HSE06-D3(BJ)//r2SCAN+rVV10 with a ωB97M-V cluster correction gives the reaction O-BF2* + H2O → O-BF(OH)* + HF (co-reactant's ligand exchange; following O-H* + BF3 → O-BF2* + HF; the grafted B is bonded to one O of the surface) on α-cristobalite SiO2(101) surface with 4.9 single silanol groups/nm² (lateral cell size 1.63 nm²) (remark: r2SCAN+rVV10 missed its lab check on barriers) a ΔE‡ relative to the adsorbed reactants of 0.86 eV, a saddle-point energy relative to the reactant asymptote of -0.05 eV, a reverse barrier from the adsorbed products of 0.37 eV and an overall barrier Eb (biggest climb from any state to a downstream state, up to and including desorption) of 0.95 eV.